crystal & space group & case & theory & work function φ [eV] \\
\hline
Nb$_4$TaSi$_3$ & I4/mcm, No. 140 & (100) facet, 10.0 Å thin film & BEEF-vdW & 4.5 \\
CoNi2Cu2 & P-3m1 & (10-10) surface, 8.6 Å film & HSE06 & 4.0 \\
NiPt$_2$Fe & - & (100) film, film thickness ~9 Å & HSE06 & 4.6 \\
CaCo4In6 & I-42m & (001) surface, 4.8 Å film & r²SCAN & 4.2 \\